Calculated properties

compound & system & method & remark & ¹⁷O quadrupole coupling C_Q (eQV_zz/h) [MHz] \\
\hline
low-density non-crystalline InGaZnO$_{4}$ (mass density 5.53 g/cm³) & O atom (bonded to 1 Ga and 2 Zn; 2.94 Å from the defect) at interstitial H (charge +1; as a hydroxyl; nearest metals Zn at 2.5 Å, In at 2.6 Å, Zn at 2.6 Å, Ga at 2.7 Å and Zn at 2.9 Å) & HSE06 on r2SCAN geometries & such values missed their lab check; a learned potential made the glass; the structure isn't a minimum in HSE06; includes a lasting rearrangement of the glass & 5.49 \\